| Formula | Symmetry | System | Functional | Remark | Result | experimental value |
|---|---|---|---|---|---|---|
| spinel MgIn₂S₄ | - | - | HSE | - | calculated smallest direct band-gap energy Eg,dir 2.75 eV | - |
| Li₂MgSiO₄ | I4̄2m | - | r²SCAN | - | heat of formation -2.79 eV atom⁻¹ | - |
| PdOsCl₇ | P4₂/mmc | - | r²SCAN | - | net magnetic moment μ 0.00 Bohr magnetons per atom | - |
| BaIn2SiS6 | Cc | - | r2SCAN+rVV10 | - | V/N 25.0 Å^3/atom | - |
| NaFePd₂O₆ | P2₁/m | - | r2SCAN+U | - | heat of formation -1.03 eV atom⁻¹ | - |
| LiEu2GaSn2 | P3m1 | - | r2SCAN+rVV10 | - | ρ_calc 6.71 g cm⁻³; energy relative to competing phases 32 meV per atom; cohesive energy Ec 3.39 eV atom⁻¹; total density of states (TDOS) at EF 0.30 per eV per atom | - |
| SrCd₂P₂ | P3̄m1 | - | r²SCAN | - | V/N 24.0 Å^3/atom | - |
| Ce₃Al₂Si₄ | Amm2 | - | GGA-PBE | - | V/N 20.9 Å^3/atom | - |
| α-Li₂O | - | - | r²SCAN | - | incompressibility 87 GPa | bulk modulus 90 GPa (anti-fluorite) |
| ZrSe | P6₃/mmc | no spin | r²SCAN | - | incompressibility 117 GPa | - |
| Ca₂Pd₆Al₁₁ | R3̄m | - | r²SCAN | - | V/N 16.8 Å^3/atom | - |
| MnRhBi | F-43m | - | r²SCAN | - | ρ_calc 9.93 g cm⁻³; cohesive energy Ec 3.85 eV atom⁻¹; total density of states (TDOS) at EF 0.548 per eV per atom | - |
| Na₂RhO₃ | C2/m | - | r²SCAN | - | ΔE for O₂ release 4.06 eV per molecule; relative mass loss Δm/m0 for the first O₂ release step 4.1 % | - |
| LuPt₃B₂ | P6/mmm | - | GGA-PBE | - | net magnetic moment μ 0.00 Bohr magnetons per atom | - |
| K₇Si₃C₃₂F₂₁ | P1 | - | r2SCAN+rVV10 | - | heat of formation -1.56 eV atom⁻¹ | - |
| HfSnSe₂S | Pmn2₁ | - | HSE06+D3 | - | V/N 24.2 Å^3/atom | - |
| RbCuF₄ | Immm | - | r²SCAN | - | heat of formation -2.18 eV atom⁻¹ | - |
| Li₄CrS₂Br₃ | P3̄m1 | - | r²SCAN | - | V/N 18.1 Å^3/atom | - |
| YScCl3 | C2/m | - | r2SCAN+rVV10 | - | V/N 23.5 Å^3/atom | - |
| InSbO₄ | Cmmm | - | r²SCAN | - | calculated energy band gap 1.42 eV | - |
| AgNi(HF₂)F₄ | P1̄ | - | r2SCAN+U | - | V/N 12.3 Å^3/atom | - |
| Ho5O5Br3Cl2 | C2/m | - | r2SCAN+rVV10 | 4f moments left out | net magnetic moment μ 0.00 Bohr magnetons per atom | - |
| TiNiSi-type TiPtGe | - | - | r²SCAN | - | V/N 15.6 Å^3/atom | - |
| Sr₃MgPbSn | Pmc2₁ | - | HSE | - | calculated energy band gap 0.30 eV | - |